Computed values

[r2SCAN+rVV10] IrOsSbTeSeS (space group Pc): mean atomic volume = 19.2 Å^3/atom